[Ge(C6H5O7)]⁻ dissolved in water, trigonal pyramidal, singlet, ligand bound by 1 alcohol O and 2 carboxyl O, protonated at carboxyl O; ligand, in any protonation state: citrate by B3LYP-D4/C-PCM with 12 explicit outer waters → average of the Ge–O(alcohol) bond lengths 1.917 Å, ⟨r(Ge–O_carboxyl)⟩ 2.008 Å, number of hydrogen bonds donated to outer-sphere water molecules 0.00, number of hydrogen bonds donated to the solute by outer-shell water molecules 9